Simulation summary

crystal  space group  system  method  remark  result
one added water molecule (whole or as two hydroxyls) in amorphous In-Zn oxide (In:Zn = 1:3)  -  at a site beside a void where it rests at charge 0 as two hydroxyls, with O bonded to Zn at 1.95 Å, In at 2.12 Å, and O bonded to Zn at 1.94 Å, Zn at 2.03 Å, In at 2.24 Å, Fermi level at the conduction band minimum, against water vapour  hybrid DFT (HSE06)  a learned potential made the glass; not checked against measurements, and a related check on crystals missed; without dispersion; one site in one model  formation energy of the defect in the 0 charge state -0.53 eV
a-SiO₂ with an OH site density of 4.1 sites/nm²  -  reaction Ru(acac)2(CO)2 → Ru(acac)2(CO)* + CO (Ru(acac)2(CO)2 = bis(acetylacetonato)dicarbonylruthenium) at a full inhibitor layer of acetic acid (bound by AcOH + OH* → C2H3O2* + H2O; 3.4 per nm²), less one molecule per cell,, 1.45 nm² cell, gas at 10 Pa  transition-state theory on optB88-vdW//r2SCAN+rVV10  not checked against measurements; one patch of a glass that a learned potential made; the slab has a lower form; with estimated vibrations  log10 of net reaction events per site per second at 150 °C, disregarding competing reactions -14.0; log10 of net reaction events per site per second at 250 °C, disregarding competing reactions -12.0; log10 of net reaction events per site per second at 350 °C, disregarding competing reactions -10.7
NbN  P-6m2  W migration by the interstitial mechanism  DFT (r2SCAN)  -  Bader charge on W at the saddle point 0.77 e; W magnetic moment at the saddle point 0.0 μB; transition-state relaxation volume 26.6 Å³; minimum W-N distance at the transition state 1.84 Å; minimum W-Nb distance at the transition state 2.23 Å
antipolar orthorhombic Pbca ZrO₂ with cation fractions of 3.12% calcium and 3.12% molybdenum  -  stress-free, one quasi-random Zr30CaMoO64 cell  r2SCAN+rVV10  not checked against measurements  pseudocubic short-axis length 5.034 Å; b_pc (a_pc ≤ b_pc ≤ c_pc) 5.088 Å; largest pseudocubic lattice parameter 5.260 Å
the reaction cyclo[CH(Si)CHCHCHCH]* → (Cp)* + Si* on Si-terminated IrSi(011) (axes b < a < c)  -  -  harmonic transition-state theory on rev-vdW-DF2  this method missed its lab check on barriers  log10 of the forward rate constant in s⁻¹ at 200 °C 8.8; log10 of the forward rate constant in s⁻¹ at 300 °C 9.6; log10 of the forward rate constant in s⁻¹ at 400 °C 10.2; log10 k_b (s⁻¹ per site, unit coverages) at 300 °C 9.6
amorphous InGaZnO4 of low density (4.75 g/cm³)  -  O atom (neighbours Ga at 1.91 Å (which has 4 O), Zn at 2.02 Å (4 O), In at 2.18 Å (4 O), In at 2.21 Å (5 O); 3.13 Å from the defect) at an O vacancy holding one H (charge 0; as H on metal; the missing O was bonded to 1 In, 1 Ga and 1 Zn; nearest metals In at 1.7 Å, Zn at 2.2 Å, Zn at 3.2 Å, In at 3.4 Å and Ga at 3.4 Å)  HSE06 on r2SCAN geometries  not checked against measurements; a learned potential made the glass; this form is never the stable one in HSE06  ¹⁷O isotropic hfcc -63.9 MHz; smallest-magnitude principal component of the oxygen-17 hyperfine interaction -52.7 MHz; ¹⁷O hyperfine principal value (intermediate in magnitude) -53.1 MHz; principal ¹⁷O hyperfine coupling constant of largest magnitude -86.0 MHz
gas-phase dissociative electron attachment e⁻ + MoCl3(NEt2) → MoCl2(NEt2)⁻ + Cl  -  -  B2GP-PLYP-D3(BJ)//ωB97X-D3(BJ)  not checked against measurements  0 K thermochemical threshold energy 2.38 eV
clean (111) surface of copper  -  phenylphosphonic acid adsorbed, 0.88 nm² cell  transition-state theory on rev-vdW-DF2//r2SCAN+rVV10  this method missed its lab check on desorption  Arrhenius activation energy E_a,des for desorption of the intact molecule, T = 250 °C 1.00 eV; log10 k_des (k_des in s⁻¹) for desorption of the intact molecule at 150 °C 6.1; log10 k_des (k_des in s⁻¹) for desorption of the intact molecule at 250 °C 8.4; log10 k_des (k_des in s⁻¹) for desorption of the intact molecule at 350 °C 9.9; log10 k_des (k_des in s⁻¹) for desorption of the intact molecule at 450 °C 11.0
amorphous In-Ga-O with In:Ga = 2:1  -  21 non-hydroxyl O atoms (those within 4 Å of the defect) at an O vacancy holding two H (charge +2; as one H on metal and a hydroxyl; the missing O was bonded to 3 In and 1 Ga; nearest metals In at 2.1 Å, Ga at 2.1 Å, In at 2.4 Å, In at 2.6 Å and In at 3.3 Å)  DFT (r2SCAN)  not checked against measurements; a learned potential made the glass; without the cell's charged background, about 0.2 eV higher per unit of positive charge  mean initial-state ΔE_B(O 1s) relative to the same atoms with no defect 0.17 eV
vacuum-separated HfO₂ (210) slab containing 3 cation planes and constructed from the antipolar orthorhombic structure (space group Pbca)  -  indexed on a 10.0 × 5.2 × 5.0 Å cell, bare  r2SCAN+rVV10  not checked against measurements; it may have no barrier to the lower form; only metastable  bond length averaged over cation layer 1 counting inward from the surface with the higher vacuum level E_vac 2.039 Å; bond length averaged over cation layer 2 counting inward from the surface with the higher vacuum level E_vac 2.133 Å; bond length averaged over cation layer 3 counting inward from the surface with the higher vacuum level E_vac 2.063 Å
one Ta atom filling a single Cu vacancy 1.0 Å beneath the Al-terminated (001) facet of CuAl₂ (θ)  -  -  rev-vdW-DF2  -  Δz of Ta from the topmost clean-surface atoms (positive outward) -0.75 Å; shift of Ta from its lattice site 0.42 Å; distance between Ta and the closest Al atom 2.68 Å; distance between Ta and the closest Cu atom 2.72 Å; QTAIM charge of Ta -0.81 e; maximum relaxation distance of any host atom 1.03 Å
the aqueous equilibrium [Cd(H2O)7]²⁺ + H2PO4⁻ ⇌ [Cd(H2PO4)(H2O)5]⁺ + 2 H2O  -  ligand, in any protonation state: phosphate  LC-ωPBE-D3(BJ)/SMD//B3LYP-D4 with no outer waters  the same calculation in ωB97M-V/SMD missed its lab check; the method's mean absolute error on like measurements is 8.8 log units  log K for binding at 25 °C 6.3